Computed values

When Fe2Co2Al7 [I4/mmm] is calculated with r²SCAN, the ρ is 5.12 g/cm3, the decomposition energy ΔEd (compound minus competing phases) is 11 meV/atom, the cohesive energy Ec is 4.34 eV atom⁻¹ and the total density of states (TDOS) at EF is 0.19 per eV per atom.

We ran r²SCAN on Ca3Al2P4 [C2/c] (remark: no self-trapped carrier was found) and found that its hole self-trapping energy is 0.00 eV.

We ran r²SCAN on CoBe16Sn7Ge8As32 [P-4] and found that its enthalpy of formation is -0.21 eV atom⁻¹.

When GdAuGa2 [Cmcm] is calculated with r²SCAN, the modulus of rigidity (G) is 48 GPa and the Young's modulus is 124 GPa.

When Ti2WPd [Fm-3m] is calculated with PBEsol, the magnetic moment per atom is 0.00 μB per atom.

When Nb5Mo4 [I4/mmm] is calculated with r²SCAN, the bulk modulus is 217 GPa.

We ran r²SCAN on SrLaMgNbO6 [Pc] (spin-restricted) and found that its ρ is 5.75 g/cm3 and its cohesive energy Ec is 6.42 eV atom⁻¹.

When half-Heusler LiMgP [F-43m] is calculated with HSE06, the calculated smallest direct gap is 3.32 eV.